| Formula | Symmetry | Theory | Result |
|---|---|---|---|
| orthorhombic RuNb | Cmmm, No. 65 | SCAN | density of states within about 0.2 eV of the Fermi level 1.134 states/eV per atom; mean Fermi velocity 4.748 10⁵ m/s |
| TaW2Co2 | I4/mmm | PBE+SOC | density of states within about 0.2 eV of the Fermi level 1.128 states/eV per atom |
| rhombohedral Hg2PBr | R3m, No. 160 | DFT (LDA) | density of states within about 0.2 eV of the Fermi level 0.132 states/eV per atom |
| tetragonal CuNiLa2Sb4 | P-4m2, No. 115 | SCAN | density of states within about 0.2 eV of the Fermi level 0.394 states/eV per atom |